Computed values

[r2SCAN+rVV10] Ga4O2(C3N6)(CN2) [Cc]: heat of formation = -0.54 eV atom⁻¹
[r2SCAN meta-GGA] Mn2BiSb [Pmmn]: heat of formation = -0.14 eV atom⁻¹